DFT results

Task: estimate the MACE-MPA-0+D3(BJ) (machine-learned potential) result for Hf₃GeO₈ (space group Cmmm).
Answer: volume 11.8 Å³/atom